DFT results

Crystal, System, Functional, Remark, Si 2p binding energy minus its mean over interior atoms of the silicon without the defect [eV]
Si(110)–SiO2 interface, Si atom (bonded to 1 O at 1.64 Å and 3 Si at 2.34 to 2.38 Å; 3.2 Å from the defect's centre; 1.0 Å into the Si from the interface) at interstitial H (charge +1; 1.7 Å into the Si from the interface) in a stack, HSE06 ΔSCF, atoms' shifts narrowly missed their lab check; one small model of the interface; the frozen core made Si's shifts 12% too large in test molecules, 1.49